{"formula": "ScTiAuGa", "sg": "P4mm", "xc": "vdW-DF", "cell volume per atom [Å³/atom]": 18.6}